First-principles data

- 4H-SiC (P63mc), O on C's site next to a vacancy of C, on the hexagonal site of C and the quasi-cubic site of C, net spin 1 μB at charge +3 and 0 μB at charge +2: r2SCAN (remark: one charge is never the lowest (negative U); the pair isn't bound at some charges; one charge would lose its carrier to a band; such energies were too low in their lab check) vertical photoluminescence energy for electron capture at charge +3 2.12 eV, vertical valence-band-to-defect transition energy, initial charge +3 0.49 eV
- monoclinic HfO<sub>2</sub> (P2<sub>1</sub>/c), H–O complex (H<sub>i</sub>–O<sub>i</sub>), overall spin moment 1 μB when the defect charge is -2, 0 μB when it is -3, metastable arrangement when it is -2: HSE06 (remark: one charge is never the lowest (negative U); the pair isn't bound at some charges; the host also self-traps holes; such energies were too low in their lab check) vertical emission energy for radiative hole capture at charge state -3 1.29 eV, vertical valence-band-to-defect transition energy, initial charge -2 4.89 eV
- wurtzite GaN (P63mc), Mn on Ga's site next to interstitial H, net spin 3 μB at charge +2 and 4 μB at charge +1: DD-r²SCAN (remark: the pair isn't bound at some charges; such values missed their lab check) vertical photoluminescence energy for electron capture at charge +2 2.59 eV, vertical valence-band-to-defect transition energy, initial charge +2 1.10 eV
- beta-Ga2O3 (C2/m), Zr on Ga's site next to a vacancy of Ga, on the Ga site with 4 O neighbours at a mean 1.84 Å and the Ga site with 4 O neighbours at a mean 1.84 Å, net spin 1 μB at charge -1 and 0 μB at charge -2, in a metastable form at charge -1: HISS (remark: it has rearranged away from the named sites; one charge is never the lowest (negative U); the host also self-traps holes; such values missed their lab check) vertical emission energy for radiative hole capture at charge state -2 0.70 eV, vertical valence-band-to-defect transition energy, initial charge -1 3.66 eV